Computed values

At the HSE06 level, AuCsS₃ in C2/c shows a theoretical band-gap energy of 2.9 eV.

According to HSE06, CaCuH₄K in P2₁/m has a theoretical band-gap energy of 3.8 eV.

At the HSE06 level, CuNiS₄Sn in Imma shows a theoretical band-gap energy of 0.0 eV.

According to HSE06, CdGeKP₂ in P1̄ has a theoretical band-gap energy of 1.6 eV.